Compound; System; Functional; Remark; Oxygen-17 quadrupolar coupling C_Q [MHz]; Asymmetry η_Q of the quadrupole coupling tensor
melt-quenched amorphous InGaZnO4 (quench rate 270 K/ps); "O atom (bonded to 1 Ga and 2 Zn; to 1 In, 1 Ga and 2 Zn without the defect; 2.70 Å from the defect) at interstitial H (charge -1; as a hydroxyl; nearest metals Ga at 2.5 Å, Ga at 2.6 Å, Zn at 2.6 Å, Ga at 2.8 Å and Zn at 2.9 Å)"; r²SCAN; "such values missed their lab check; a learned potential made the glass; it may ionize in a larger cell; metals trap two of the electrons, and in HSE06 such forms are almost never as stable as charge +1"; -3.36; 0.89